crystal; symmetry; case; theory; remark; result
silicon (Si); -; Se at a substitutional site paired with the O interstitial, net spin 1 μB at charge +1 and 0 μB at charge 0; HISS; such values missed their lab check; "emission FWHM at 0 K for electron capture in charge state +1 0.05 eV; emission linewidth at 0 K for hole capture by the 0 charge state 0.02 eV"
β-silicon nitride; P6₃/m, No. 176; substitutional Os impurity at the Si site, net spin 1 μB at charge +1 and 0 μB at charge 0; DD-r2SCAN; such values missed their lab check; "emission FWHM at 0 K for electron capture in charge state +1 0.51 eV; emission linewidth at 0 K for hole capture by the 0 charge state 0.49 eV"
monoclinic HfO2; P21/c; Bi on Hf's site, net spin 1 μB at charge 0 and 0 μB at charge -1; DD-r2SCAN; "one charge is never the lowest (negative U); such values missed their lab check"; emission FWHM at 0 K for electron capture in charge state 0 0.60 eV
zinc blende ZnS; F-43m, No. 216; substitutional Sn impurity at the Zn site, net spin 0 μB at charge +2 and 1 μB at charge +1; DD-r2SCAN; such values missed their lab check; "emission FWHM at 0 K for electron capture in charge state +2 0.39 eV; emission linewidth at 0 K for hole capture by the +1 charge state 0.35 eV"